We ran r²SCAN on the recoil ejection of GeH2 from the surface of HF-modified H:Si0.5Ge0.5(100)-(2×1) (3.3 added HF/nm², originally one H per dimer atom) (kick along the outward normal to the group GeH2 as a whole, which has 2 Ge-Si bonds to the surface and whose Ge lies 3.16 Å below the highest atom, 1.22 nm² cell at 0 K) and found that its mean length of its Ge-Si bonds to the surface (before the kick) is 2.37 Å, its mean Ge-H bond length within the group (before the kick) is 1.54 Å and its total Bader charge of the group before recoil is -0.21 e.